4H-SiC (space group P63mc) / PET-OMat-S (machine-learned potential) / energy relative to the P3m1 phase: 0.97 meV atom⁻¹